First-principles data

formula  system  method  remark  IIR per cell (in-plane, x + y) [km/mol]
SiO₂(101) (α-cristobalite, 4.9 single silanols/nm²)  band of the Si-O stretch of OH bonded to Hf and Si (one mode per cell) at the reacting site after the step Ge-O-H* + HfCl4 → Ge-O-HfCl3* + HCl (earlier: GeCl4 binds at O-H and loses Cl as HCl, then H2O replaces the grafted group's Cl with OH, releasing HCl (three times)), A_cell = 1.6 nm²  GGA-PBEsol  not checked against measurements; the product may have lower forms; less sure, as it couples to atoms that were held; rough, from few k-points  480